First-principles data

Sn2HgZn2Se5 (space group R3m) by SevenNet-l3i5 (machine-learned potential) → energy of formation -0.41 eV/atom
B4P3As (space group Amm2) by GFN1-xTB (tight binding) → longitudinal speed of sound in a polycrystal 9.719 km/s, transverse speed of sound in a polycrystal 6.109 km/s, elastic Debye temperature 868.5 K
TaCoSi (space group F-43m) by DFT-LDA (remark: without LO-TO splitting) → top optical phonon 349 cm-1
MgLiP (space group P4/nmm) by HSE12 → lowest optical phonon at the zone centre (negative if imaginary) 167.0 cm⁻¹
Ti2Ir2CoCuAl2 (space group P-4m2), spins up-up-down by HISS (remark: doubtful) → energy relative to the parallel start 31.57 meV per Co atom
PbSb2S4 (space group R-3m) by r2SCAN+rVV10 → bulk modulus 40 GPa
CaTiAs2O8 (space group C2/m) by HSE06+BSE → binding energy of the lowest direct exciton 0.867 eV, reflectance at 589 nm 11.34 %, refractive index at 589 nm 2.016
KNa2Au3AsP (space group P1) by r²SCAN (remark: doubtful: it includes the strain energy of another functional's geometry) → energy relative to the R3m order 0.621 meV/atom
PtN2 (space group Pa-3), +0.5% uniaxial strain along [001] by PET-OMat-S (machine-learned potential) → energy relative to the unstrained cell 0.432 meV/atom, uniaxial stress, positive in tension 3.081 GPa
Ti2Ni6B (space group Fm-3m) by GGA-PBEsol → reflectance at 589 nm 61.35 %, refractive index at 589 nm 5.147, extinction coefficient at 589 nm 3.935, refractive index at 193 nm 1.230, extinction coefficient at 193 nm 2.065
TiNi2Al5 (space group Cm) by AM05 → density of states within about 0.2 eV of the Fermi level 0.457 states/eV per atom
Fe2S3N (space group Cc) by PET-OMat-S (machine-learned potential) → shear modulus (Hill average) 118.2 GPa, Young's modulus (Hill average) 284.7 GPa, highest zone-centre vibration of the computed cell 555.2 cm⁻¹, energy relative to the Pm order -33.44 meV/atom, Poisson's ratio (Hill average) 0.204, longitudinal speed of sound in a polycrystal 7.864 km/s